{"formula": "cubic CeO2", "xc": "r2SCAN+rVV10", "remark": "doubtful", "average electron effective mass [m_0]": 3.18}
{"formula": "BaCrSb2 (barium chromium antimonide)", "sg": "I4/mmm", "case": "+1.6% uniaxial strain along [001], other dimensions held", "xc": "DFT-PBEsol", "average nearest-neighbor distance [Å]": 2.996, "min. Sb–1NN distance [Å]": 2.708, "longest Sb bond length in the first coordination shell [Å]": 3.056}